DFT results

With PBE, we obtain for TiGa2 (P6/mmm) (remark: doubtful: it includes the strain energy of another functional's geometry) a formation enthalpy of -0.25 eV/atom.

With r2SCAN+D3(BJ)-ATM, we obtain for antifluorite Mg2Sn (Fm-3m) a formation enthalpy of -0.26 eV/atom. In the lab, it shows a formation enthalpy of -76.57 kJ/mol, or -0.2645 eV/atom (antifluorite, 300 K).

Calculations on cubic Y4PS3 (#221) with PET-OMAD-S (machine-learned potential) yield a formation enthalpy of -2.08 eV/atom.

With r2SCAN+SOC, we obtain for cubic Ru2CuAl (#225) (remark: doubtful: it includes the strain energy of another functional's geometry) a formation enthalpy of -0.10 eV/atom.

With PET-MAD-S 1.6 (machine-learned potential), we obtain for Nb2AlC MAX phase (P63/mmc) a formation enthalpy of -0.62 eV/atom.

Calculations on rhombohedral ScAlN2 (#166) with PBEsol yield a formation enthalpy of -1.66 eV/atom.

With PET-MAD-S 1.6 (machine-learned potential), we obtain for trigonal CdMgS2 (#156) a formation enthalpy of -1.25 eV/atom.

Calculations on cubic AuBiIn (#216) with PBEsol yield a formation enthalpy of -0.08 eV/atom.

With optB88-vdW, we obtain for Ag2AlInTe4 (I-4) a formation enthalpy of -0.31 eV/atom.

With PBE, we obtain for TaSiAs (P4/nmm) a formation enthalpy of -0.51 eV/atom.

Calculations on LiPO3 (R-3c) with PBE (remark: doubtful: it includes the strain energy of another functional's geometry) yield a formation enthalpy of -2.05 eV/atom. Measurements on LiPO3 (monoclinic, P2/c) find a formation enthalpy of -1254.8 kJ/mol (298 K).

With PET-MAD-S 1.6 (machine-learned potential), we obtain for RuMg (P-6m2) a formation enthalpy of 0.19 eV/atom.

Calculations on tetragonal SrAl4 (#139) with MACE-MPA-0 (machine-learned potential) yield a formation enthalpy of -0.23 eV/atom.

Calculations on rhombohedral nickel subsulfide with SevenNet-l3i5 (machine-learned potential) yield a formation enthalpy of -0.39 eV/atom. Experiment gives it a formation enthalpy of -210 kJ/mol.

Calculations on cubic Ba2MgWS6 (#225) with LDA yield a formation enthalpy of -1.59 eV/atom.

With r²SCAN, we obtain for hexagonal MoAl5 (#182) (remark: doubtful: it includes the strain energy of another functional's geometry) a formation enthalpy of -0.27 eV/atom.

Calculations on TiTaZrAl5 (P4/mmm) with r²SCAN yield a formation enthalpy of -0.40 eV/atom.

Calculations on trigonal RuIrPtCu (#156) with optB86b-vdW yield a formation enthalpy of 0.06 eV/atom.

Calculations on niccolite (nickel arsenide) with r²SCAN yield a formation enthalpy of -0.30 eV/atom. In the lab, NiAs (P63/mmc) shows a formation enthalpy of -72 kJ/mol (hexagonal, 298 K).

With PBEsol, we obtain for trigonal Al3NP2 (#156) a formation enthalpy of -0.59 eV/atom.

With r2SCAN+rVV10, we obtain for tetragonal LiMg2P2 (#139) a formation enthalpy of -0.45 eV/atom.

Calculations on trigonal InAuCuSb (#156) with r²SCAN yield a formation enthalpy of -0.13 eV/atom.

Calculations on K4I3Cl (Pm-3m) with PBEsol yield a formation enthalpy of -1.68 eV/atom.

With PET-OMat-S (machine-learned potential), we obtain for rhombohedral W5Nb3 (#155) a formation enthalpy of 0.10 eV/atom.

With PBEsol, we obtain for ZrTiW2N4 (I-4m2) a formation enthalpy of -0.95 eV/atom.

Calculations on tetragonal NbRhCoAl (#99) with r²SCAN yield a formation enthalpy of -0.54 eV/atom.

Calculations on tetragonal W3Mo (#131) with MACE-MPA-0 (machine-learned potential) yield a formation enthalpy of 0.13 eV/atom.

With PBEsol, we obtain for tetragonal titanium diselenide (TiSe2) (#141) a formation enthalpy of -0.94 eV/atom.

With PBEsol, we obtain for rhombohedral Mg2PI (#166) a formation enthalpy of -0.84 eV/atom.

With MACE-MPA-0 (machine-learned potential), we obtain for orthorhombic Ba3Al2Si2 (#71) a formation enthalpy of -0.37 eV/atom.

Calculations on TiNbRu2 (P4/mmm) with PBEsol yield a formation enthalpy of -0.48 eV/atom.

With PBEsol, we obtain for sudburyite (palladium antimonide) (#194) a formation enthalpy of -0.45 eV/atom.